amorphous gallium zinc oxide with an atomic Ga:Zn ratio of 2:1, Zn atom (bonded to 4 O; 3.34 Å from the defect) at an O vacancy with two H 3.4 and 5.8 Å away (charge +2; as one H on metal and a hydroxyl; the missing O was bonded to 2 Ga and 1 Zn; the metals nearest to the vacant site are Ga at 1.7 Å, Ga at 2.0 Å, Zn at 2.2 Å, Ga at 3.3 Å and Zn at 3.4 Å) by r²SCAN (remark: not checked against measurements; a learned potential made the glass; includes a lasting rearrangement of the glass; without the cell's charged background, about 0.2 eV higher per unit of positive charge; with the core hole its sign may differ) → initial-state zinc 1s core-electron binding energy minus its mean value in the film without defects -0.10 eV, change in the atom's initial-state Zn 1s binding energy on introducing the defect 0.11 eV